Computed values

When ZrHf3N4 in C2/m is calculated with MACE-MPA-0 (machine-learned potential), the Debye characteristic temperature from elastic data is 479.2 K.
We ran PW91 on a neutral niobium-on-tantalum antisite (NbTa) in trigonal TaNb2C3 in P-3m1 (24-atom host supercell) and found that its electronic density of states near the Fermi level (within about 0.4 eV) is 0.354 states/eV per atom.
We ran GGA-PBE on orthorhombic MgHf2O5 in Cmcm and found that its computed E_gap is 4.89 eV.
We ran PET-OMAD-S (machine-learned potential) on half-Heusler MgCuSn(110) (4.4 Å thin film) and found that its E_surf is 0.92 J/m².
We ran r²SCAN on a freestanding sheet of Ga2SeS and found that its conduction band minimum below the vacuum level is 3.59 eV.
We ran LDA on antimony replacing molybdenum (SbMo) in a sheet of molybdenum(IV) sulfide (site fraction 1/12) (remark: doubtful: it includes the strain energy of another functional's geometry) and found that its substitution energy is 5.71 eV.
When a neutral Pb-on-Te antisite (site 3 of 3) in Pb2SeTe in Pm (24-atom cell) is calculated with GGA-PBE, the mean outward NN displacement Δr around the defect is 0.004 Å and the maximum atomic displacement in the host lattice is 0.060 Å.
We ran LDA (VWN) on monoclinic PbCdI4 in P2/m and found that its electron effective mass is 0.49 m0.
We ran LDA on a freestanding sheet of trigonal SnSSe in P3m1 (2 layers thick) and found that its computed minimum direct band gap is 1.150 eV.
When Cl substituting for Te (site 2 of 6) in a sheet of BiSb3Te6 (1 in 12) is calculated with HSEsol (remark: doubtful), the workfunction is 4.55 eV.
We ran r²SCAN on a neutral vacant germanium site (VGe) (site 2 of 2) in trigonal Si3CGe2 in P3m1 (24-atom host supercell) and found that its electronic density of states near the Fermi level (within about 0.4 eV) is 0.232 states/eV per atom.
When the (11-20) surface of TaN in P-6m2 (8.7 Å film) is calculated with r²SCAN, the electronic density of states near the Fermi level (within about 0.2 eV) is 0.477 states/eV per atom.
When NaCl-type thallous bromide(110) (4.6 Å thin film) is calculated with GGA-PBEsol, the computed E_gap is 3.40 eV. In the lab, bulk TlBr (Pm-3m) shows a band gap of 2.7 eV.
We ran GGA-PBE on trigonal Fe3Co2Ni(11-20) in P-3m1 (4.0 Å thin film) and found that its E_surf is 2.04 J/m².
When a neutral H interstitial in HfZrCN in R3m (28-atom cell) is calculated with r²SCAN, the electronic density of states near the Fermi level (within about 0.4 eV) is 0.216 states/eV per atom.
We ran r²SCAN on epsilon-iron monosilicide(001) in P213 (20.0 Å thin film) (remark: doubtful) and found that its average nearest-neighbour interatomic distance is 2.262 Å, its distance between the top and bottom atomic planes of the slab is 18.39 Å and its shortest nearest-neighbor distance is 2.251 Å.
When monoclinic Be3ZnSTeSe2 in Cm is calculated with PBEsol+D3(BJ)+U, the electron effective mass is 0.32 m0.
When orthorhombic ZrTiN2(010) in Pmmn (4.5 Å thin film) is calculated with GGA-PBEsol, the workfunction is 2.54 eV.
When a slab cut parallel to the (110) plane of lithium iodide (about 11 Å thick, with chlorine in place of the outermost iodine) is calculated with GGA-PBE, the computed minimum direct band gap is 2.930 eV.
We ran GGA-PBE on a slab cut parallel to the (110) plane of disilicon dinitride oxide (about 9 Å thick, with antimony in place of the outermost nitrogen) and found that its conduction band minimum below the vacuum level is 4.25 eV.
When ZrSe2 in P63/mmc is calculated with PET-MAD-S 1.6 (machine-learned potential) (remark: doubtful: it includes the strain energy of another functional's geometry), the formation energy per atom is -1.41 eV/atom.
When rutile hafnium dioxide in P42/mnm is calculated with GGA-PBEsol, the cell length a is 4.840 Å and the c-axis length is 3.216 Å.
We ran PET-OMAD-S (machine-learned potential) on monoclinic Ti2TaNbC4 in Cm and found that its volume is 10.4 Å³/atom.
When chlorine replacing selenium (ClSe) in chalcopyrite copper aluminium diselenide (site fraction 1/16) is calculated with GGA-PBE, the computed maximum gap around the Fermi energy is 0.685 eV and the computed E_LUMO − E_HOMO is 0.000 eV. When undoped CuAlSe2 (I-42d) is measured, the band gap is 2.67 eV (direct).